compound	method	remark	result
amorphous Hf39La26Al24Ta11 oxide	r2SCAN+rVV10	a learned potential made the glass	material density 7.209 g/cm³; elastic modulus 120.990 GPa; average coordination number of the cations 6.079; average bond length d_avg 2.169 Å; energy of formation -3.560 eV atom⁻¹
amorphous La–Ti–Zr–O (24.7 at.% La, 7.9 at.% Ti, 4.9 at.% Zr and 62.5 at.% O)	r2SCAN+rVV10	a learned potential made the glass	material density 5.848 g/cm³; elastic modulus 96.893 GPa; average coordination number of the cations 6.579; average bond length d_avg 2.339 Å; energy of formation -3.681 eV atom⁻¹
amorphous Al–Hf–Zr–Si–O (28.6 at.% Al, 3.8 at.% Hf, 3.8 at.% Zr, 1.9 at.% Si and 61.9 at.% O)	r2SCAN+rVV10	a learned potential made the glass	material density 4.14 g/cm³
amorphous Zr–Hf–O–N (23.1 at.% Zr, 14.2 at.% Hf, 38.9 at.% O and 23.8 at.% N)	r2SCAN+rVV10	a learned potential made the glass	material density 7.19 g/cm³
amorphous Al57Si31Ge12 oxide	r2SCAN+rVV10	a learned potential made the glass	material density 3.030 g/cm³; elastic modulus 110.380 GPa; average coordination number of the cations 4.311; average bond length d_avg 1.747 Å; energy of formation -2.907 eV atom⁻¹
amorphous Si–Al–O–N (23.6 at.% Si, 13.3 at.% Al, 54.9 at.% O and 8.2 at.% N)	a learned potential	-	mass density ρm 2.525 g/cm³; number density 75.455 atoms/nm³; average coordination number of the cations 4.082
amorphous In–Ga–Zn–O (16.2 at.% In, 13.6 at.% Ga, 12.8 at.% Zn and 57.4 at.% O)	r2SCAN+rVV10	a learned potential made the glass	material density 6.082 g/cm³; elastic modulus 104.243 GPa; average coordination number of the cations 4.864; average bond length d_avg 2.033 Å; energy of formation -1.794 eV atom⁻¹
amorphous FeCoCrNb (atomic ratio Fe:Co:Cr:Nb = 30:27:27:16)	DFT (r2SCAN)	a learned potential made the glass	material density 7.855 g/cm³; average coordination number 12.595; average bond length d_avg 2.659 Å; energy of formation 0.238 eV atom⁻¹
amorphous Zn–In–W–O (17.9 at.% Zn, 15.5 at.% In, 6.4 at.% W and 60.2 at.% O)	r2SCAN+rVV10	a learned potential made the glass	material density 6.56 g/cm³
amorphous Hf70Ga30 oxide	r2SCAN+rVV10	a learned potential made the glass	material density 8.32 g/cm³
amorphous Al–Mg–O (28.3 at.% Al, 14.6 at.% Mg and 57.1 at.% O)	r2SCAN+rVV10	a learned potential made the glass	material density 2.989 g/cm³; elastic modulus 133.392 GPa; average coordination number of the cations 4.518; average bond length d_avg 1.875 Å; energy of formation -3.130 eV atom⁻¹
amorphous Ge14Se47Te39	r2SCAN+rVV10	a learned potential made the glass	material density 4.89 g/cm³
amorphous GeTeSe (atomic ratio Ge:Te:Se = 37:14:49)	r2SCAN+rVV10	a learned potential made the glass	material density 4.59 g/cm³
amorphous La–Lu–O (30.8 at.% La, 9.2 at.% Lu and 60 at.% O)	r2SCAN+rVV10	a learned potential made the glass	material density 6.72 g/cm³
amorphous Si–Al–O–N (31.6 at.% Si, 10.5 at.% Al, 15.6 at.% O and 42.2 at.% N)	r2SCAN+rVV10	a learned potential made the glass	material density 2.94 g/cm³
amorphous GeSbTe (atomic ratio Ge:Sb:Te = 14:33:53)	r2SCAN+rVV10	a learned potential made the glass	material density 5.79 g/cm³
amorphous Al64Zn36 oxide	r2SCAN+rVV10	a learned potential made the glass	material density 3.836 g/cm³; elastic modulus 115.505 GPa; average coordination number of the cations 4.271; average bond length d_avg 1.855 Å; energy of formation -2.702 eV atom⁻¹
amorphous Si–La–Al–O (15.5 at.% Si, 12.5 at.% La, 8.9 at.% Al and 63.1 at.% O)	r2SCAN+rVV10	a learned potential made the glass	material density 4.106 g/cm³; elastic modulus 72.467 GPa; average coordination number of the cations 5.175; average bond length d_avg 2.090 Å; energy of formation -3.332 eV atom⁻¹
amorphous Hf80Sr11Si9 oxynitride with 17% N	r2SCAN+rVV10	a learned potential made the glass	material density 8.223 g/cm³; elastic modulus 124.124 GPa; average coordination number of the cations 5.912; average bond length d_avg 2.152 Å; energy of formation -3.252 eV atom⁻¹
amorphous Hf–Al–La–O–N (18.8 at.% Hf, 10.9 at.% Al, 7.9 at.% La, 55.5 at.% O and 6.9 at.% N)	r2SCAN+rVV10	a learned potential made the glass	material density 7.240 g/cm³; elastic modulus 128.080 GPa; average coordination number of the cations 5.807; average bond length d_avg 2.158 Å; energy of formation -3.362 eV atom⁻¹
amorphous GeSiTe (atomic ratio Ge:Si:Te = 24:10:66)	a learned potential	-	mass density ρm 4.990 g/cm³; number density 28.768 atoms/nm³; average coordination number 2.740
amorphous La59Nb41 oxide	r2SCAN+rVV10	a learned potential made the glass	material density 5.63 g/cm³
amorphous Sn80Zn20 oxide	r2SCAN+rVV10	a learned potential made the glass	material density 6.489 g/cm³; elastic modulus 120.211 GPa; average coordination number of the cations 5.611; average bond length d_avg 2.058 Å; energy of formation -1.719 eV atom⁻¹
amorphous GeTeSe (atomic ratio Ge:Te:Se = 30:34:36)	r2SCAN+rVV10	a learned potential made the glass	material density 4.77 g/cm³